DFT results

amorphous In-Ga-Zn oxide (In:Ga:Zn = 1:3:6), 13 O atoms (those within 4 Å of the defect) at an O vacancy holding one H (charge -1; as H on metal; the missing O was bonded to 2 Ga and 2 Zn; nearest metals Zn at 1.8 Å, Zn at 2.2 Å, Ga at 2.7 Å, Ga at 3.1 Å and Ga at 3.4 Å) by DFT (r2SCAN) (remark: not checked against measurements; a learned potential made the glass; it may ionize in a larger cell; metals trap two of the electrons, and in HSE06 such forms are almost never as stable as charge +1; without the cell's charged background, about 0.2 eV higher per unit of positive charge) -> mean initial-state chemical shift in O 1s binding energy with respect to the same sites in the defect-free host -0.22 eV